ordered TiCoSi0.5Ge0.5 in Pmc21, orthorhombic, Pmc21 atomic arrangement with 67% mixed pairs by hybrid DFT (HSE06) -> density of states within about 0.4 eV of the Fermi level 0.500 states/eV per atom
Mn2SiSe4 in I-42m, tetragonal by DFT (PBEsol) -> transverse speed of sound in a polycrystal 1.709 km/s, elastic Debye temperature 197.8 K
Fe7Al in I4/mmm, +3.6% biaxial strain in the (001) plane by WC -> net moment 2.01 μB/atom
RbKSrCr2O8 in R3m, rhombohedral by hybrid DFT (HSE06) -> mean electron mass 2.61 m_e
RePt6Zn in P4/mmm, tetragonal by SCAN -> density of states within about 0.2 eV of the Fermi level 0.706 states/eV per atom
ordered GeSe0.75Te0.25 in Pm, monoclinic, uniaxial strain ε = -0.8% along [010] by DD-r2SCANH -> computed smallest direct gap 1.228 eV
C8H26Al2N4 in P-1, at 1.5 GPa by MACE-MPA-0+D3(BJ) (machine-learned potential) -> volume 8.3 Å³/atom
C3HClTe3 in P21/c, monoclinic by DFT (LDA) -> computed band gap 0.92 eV
Mg2AlSi2 in Immm, orthorhombic, uniaxial strain ε = +0.8% along [010] by N12-SX -> computed band gap 0.00 eV
Ag2HfCl6 in R-3, rhombohedral by evGW@r2SCAN -> computed band gap 6.06 eV
C5H10CdN4O4S2 in P212121, at 2 GPa by r2SCAN+D4 -> mean electron mass 3.11 m_e
Mg2ZnO3 in P-3m1, trigonal by DFT (r2SCAN) -> lattice constant a 2.989 Å, lattice constant c 7.302 Å, density 4.762 g/cm³, mean distance to the nearest neighbour 2.101 Å
MgHgTe2 in Pmn21, -1.5% uniaxial strain along [010] by TPSSh -> computed band gap 1.28 eV
2H-germanium, sheared by +1.5% between the [0001] and [1-100] axes by Tersoff (force field) -> energy relative to the unstrained cell 0.852 meV/atom, shear stress 0.803 GPa
Au3TeO3F3 in R3, rhombohedral by DFT (PBEsol) -> energy of formation -0.53 eV/atom
C24H15F6O8PS8 in P-1, triclinic by ωB97X (remark: doubtful) -> computed band gap 3.32 eV